DFT results

AgHf2 (I4/mmm); PBEsol + spin-orbit coupling; phonon energy below which half of the resistivity at 77 K lies: 11 meV
B2C3Th2 (Pnnm), conduction-band electrons; HSE06 + spin-orbit coupling; Seebeck coefficient at 900 K (doping 1e+18 per cm³): -27 μV/K; Seebeck coefficient at 900 K (doping 1e+19 per cm³): -27 μV/K; Seebeck coefficient at 900 K (doping 1e+20 per cm³): -27 μV/K; Seebeck coefficient at 900 K (doping 1e+21 per cm³): -29 μV/K
MoO3 (R3c); r²SCAN (remark: signs depend on the cell's orientation); ions' part of the Pockels coefficient (r51): -20.9 pm/V; ions' part of the Pockels coefficient (r33): -15.3 pm/V; ions' part of the Pockels coefficient (r22): -11.5 pm/V; ions' part of the Pockels coefficient (r13): -8.09 pm/V
Ag2GePbS4 (Ama2); HSE06; electronic permittivity: 7.16; refractive index: 2.68; birefringence: 0.089; reflectance below the gap: 0.208; electronic polarisability: 29.3 Å³ per formula unit